Simulation summary

- amorphous indium zinc oxide with an atomic In:Zn ratio of 2:1, O atom (bonded to 2 In and 2 Zn; 2.86 Å from the defect) at an O vacancy holding one H (charge -1; as H on metal; the missing O was bonded to 2 In and 1 Zn; nearest metals In at 1.4 Å, In at 2.0 Å, Zn at 3.1 Å, Zn at 3.2 Å and In at 3.7 Å): HSE06 on r2SCAN geometries (remark: such values missed their lab check; a learned potential made the glass; metals trap two of the electrons, and in HSE06 such forms are almost never as stable as charge +1; includes a lasting rearrangement of the glass) oxygen-17 quadrupolar coupling C_Q 2.48 MHz
- amorphous 3:2:1 indium-gallium-zinc oxide, O atom (bonded to 3 In and 1 Ga; to 2 In and 1 Ga without the defect; 3.89 Å from the defect) at an O vacancy (charge +2; the missing O was bonded to 1 In and 2 Ga; nearest metals Ga at 1.9 Å, Ga at 2.1 Å, In at 2.1 Å, In at 3.3 Å and Ga at 3.5 Å): r2SCAN (remark: such values missed their lab check; a learned potential made the glass; includes a lasting rearrangement of the glass) oxygen-17 quadrupolar coupling C_Q 4.28 MHz, η$_{Q}$ 0.85